formula & space group & case & method & mean density of states in a window of roughly ±0.2 eV centred on E_F [states/eV per atom] \\
\hline
TiNbGe & P-62m & (10-10) surface, 17.8 Å film & r2SCAN+SOC & 0.594 \\